First-principles data

With r²SCAN+U, we obtain for Cs2Fe(SO4)F2 [P-1] a heat of formation of -2.2 eV per atom. Calculations on Pb3GeTe4 [R-3m] with rev-vdW-DF2 yield a heat of formation of -0.3 eV per atom. With DFT (r2SCAN), we obtain for Sc2MnFeNi8 [P-4m2] a heat of formation of -0.3 eV per atom. Calculations on SrAl2NF5 [Immm] with DFT (r2SCAN) yield a heat of formation of -3.1 eV per atom. With r²SCAN+rVV10, we obtain for Li2CdSe2 [P3m1] a heat of formation of -1.1 eV per atom. Calculations on Sr5Co2Fe2O11 [I4/mmm] with r²SCAN+U yield a heat of formation of -2.3 eV per atom. Calculations on PdPt3S4 [Cmmm] with HSEsol yield a heat of formation of -0.6 eV per atom. Calculations on Rb2Lu3SbS4 [R-3m] with DFT (r2SCAN) yield a heat of formation of -1.9 eV per atom. With r²SCAN+D4, we obtain for CuTe2Cl [P21/c] a heat of formation of -0.4 eV per atom. With r²SCAN+rVV10, we obtain for double perovskite Sr2CrOsO6 [Fm-3m] a heat of formation of -2.5 eV per atom. Calculations on Ti3PO2 [P-3m1] with DFT (r2SCAN) yield a heat of formation of -2.0 eV per atom. Calculations on Sr2(HSO4)2(SO4) [C2/c] with r²SCAN+rVV10 yield a heat of formation of -2.0 eV per atom. Calculations on matlockite-type dysprosium oxide chloride with DFT (r2SCAN) yield a heat of formation of -3.5 eV per atom. When DyOCl (P4/nmm) is measured, the formation enthalpy is -978 kJ/mol (298 K). With r²SCAN+U, we obtain for Mn2O(AsO4) [C2/c] a heat of formation of -1.8 eV per atom. Calculations on InHfTaO6 [P312] with hybrid DFT (HSE06) yield a heat of formation of -2.7 eV per atom. With DFT (r2SCAN), we obtain for half-Heusler MgNiBi [F-43m] a heat of formation of -0.2 eV per atom. Calculations on IrPt2B2 [R3m] with DFT (r2SCAN) yield a heat of formation of -0.2 eV per atom. Calculations on thallium cadmium trichloride [Pnma] with r²SCANh yield a heat of formation of -1.3 eV per atom. Calculations on Ir2BeSi [Fm-3m] with DFT (r2SCAN) yield a heat of formation of -0.7 eV per atom. Calculations on Mn(CN)2 [P-43m] with r²SCAN+rVV10 yield a heat of formation of 0.1 eV per atom. Experiment gives Mn(CN)2 (Pn-3m) a formation enthalpy of 60.7 kJ/mol (single crystal, 298 K). Calculations on Eu3TlO [Pm-3m] with DFT (r2SCAN) yield a heat of formation of -1.5 eV per atom. Calculations on Mg3Ni2F12 [Cmmm] with r²SCAN+U yield a heat of formation of -2.9 eV per atom. With DFT (r2SCAN), we obtain for K3CuC4 [Pbam] a heat of formation of 0.2 eV per atom. With DFT (r2SCAN), we obtain for Na2TiO3 [C2/c] a heat of formation of -2.7 eV per atom. Measurements on Na2TiO3 (phase not stated) find a formation enthalpy of -380 kcal/mol (298 K). Calculations on SiH2Se [P21/c] with r²SCAN+D4 yield a heat of formation of -0.2 eV per atom. Calculations on Mn4Fe4N [I4/mmm] with DFT (r2SCAN) yield a heat of formation of 0.0 eV per atom. Calculations on Sr2HgAs2 [Ibam] with DFT (r2SCAN) yield a heat of formation of -1.0 eV per atom. With DFT (r2SCAN), we obtain for BaCoF5 [P21] a heat of formation of -3.1 eV per atom. Calculations on NaLuHf2O6 [R3] with DFT (r2SCAN) yield a heat of formation of -3.5 eV per atom. With DFT (r2SCAN), we obtain for Ba2BiCuO6 [Fm-3m] a heat of formation of -1.8 eV per atom. Calculations on barium metasilicate [P212121] with r²SCAN+rVV10 yield a heat of formation of -3.3 eV per atom. Experimentally, it has a formation enthalpy of -1623.6 kJ/mol (298 K). With r²SCANh, we obtain for BaInI2Cl [P-6m2] a heat of formation of -1.7 eV per atom.